Calculated properties

Crystal	Symmetry	System	Theory	Remark	Result
(2×2)-O_fcc/Ir(111) at θ_O = 0.25	-	O atom (bonded to H and C, and to Ir of the surface; donating an H bond to O) of intact adsorbed tBuOH, at a coverage of 0.98/nm²	RPBE ΔSCF on r2SCAN+rVV10 geometries	not checked against measurements	core-level O 1s binding-energy shift (relative to O bonded to H and C in gaseous tBuOH, after adding the adsorbate-free surface's work function) -0.44 eV
amorphous indium-gallium oxide (1:5 In:Ga)	-	O atom (bonded to 3 Ga; 2.56 Å from the defect) at interstitial H (charge -1; as H on metal; nearest metals Ga at 1.5 Å, Ga at 3.0 Å, Ga at 3.0 Å, Ga at 3.2 Å and Ga at 3.3 Å)	r2SCAN	not checked against measurements; a learned potential made the glass; usually not the lowest form at this charge; without the cell's charged background, about 0.2 eV higher per unit of positive charge; with the core hole its sign may differ	O 1s BE shift (initial state only) vs. mean O BE of the defect-free film 0.45 eV; change in the atom's initial-state O 1s binding energy on introducing the defect -0.11 eV
Ta4N3	I4/mmm	interstitial F, most stable site, F next to 5 Ta and 3 N, F taken from F2 gas	r2SCAN	not checked against measurements	solution energy without ZPE correction 0.04 eV; E_sol (with ZPE) 0.07 eV
bare β-Ga2O3(010)	-	surface O atom (bonded to Ga, and to Cl of the adsorbate; 0.3 Å above the adsorbate-free surface's top heavy atom) beside reacted Cl2 (split into Cl (on O) and Cl (on Ga)), coverage 0.73 per nm²	PBEsol ΔSCF on r2SCAN+rVV10 geometries	its lab check passed, but had no case like this; the surface is metastable, as it has a lower form; other products may be lower; less sure, as electrons probably drifted into a level that the hole pulls down	EB(O 1s) (adsorbate-free surface E_vac = 0, calibrated to one experimental line) 538.73 eV; oxygen 1s core-electron binding energy shift (ΔCEBE) from the same level in the substrate 2.30 eV
reaction Ru(C2H5)Cp(CO)2* + O* → Ru(cyclo[CCHCHCHCH])(C2H5)(CO)2* + OH* on Ru(10-11)	-	-	harmonic transition-state theory on optB88-vdW//rev-vdW-DF2	the same calculation in rev-vdW-DF2 missed its lab check on barriers	log10 of the forward rate constant in s⁻¹ at 200 °C, per site at unit coverages 4.7; log10 of the forward rate constant in s⁻¹ at 300 °C, per site at unit coverages 6.2; log10 of the forward rate constant in s⁻¹ at 400 °C, per site at unit coverages 7.3
decomposition of adsorbed SiBr2I2 to adsorbed SiBr2I and adsorbed I on silicon-terminated TiSi(210) (indexed with b < c < a)	-	-	rev-vdW-DF2	this method missed its lab check; it probably has a faster way to split; no saddle, as the path falls straight to the products; further bonds break past the saddle	E_max of the proposed path vs. gas-phase reactant -2.19 eV
amorphous indium-zinc oxide (2:1 In:Zn)	-	In atom (bonded to 6 O; to 5 O without the defect; 3.88 Å from the defect) at an O vacancy holding two H (charge 0; as two H on metals; the missing O was bonded to 3 In and 1 Zn; nearest metals In at 2.0 Å, In at 2.1 Å, In at 2.4 Å, Zn at 2.7 Å and In at 3.3 Å)	r2SCAN	not checked against measurements; a learned potential made the glass; with the core hole its sign may differ	In 1s BE shift (initial state only) vs. mean In BE of the defect-free film -0.21 eV; change in the atom's initial-state In 1s binding energy on introducing the defect 0.04 eV
zinc blende Al0.67Sc0.33N with C on 4.17% of the anion sites and O on 4.17% of the anion sites	-	stress-free, one quasi-random Al32Sc16C2N44O2 cell	r2SCAN+rVV10	-	effective CN of Al 4.0; d_mean(Al), bond length 1.916 Å; effective CN of Sc 4.0; d_mean(Sc), bond length 2.070 Å; effective CN of N 3.8; d_mean(N), bond length 1.950 Å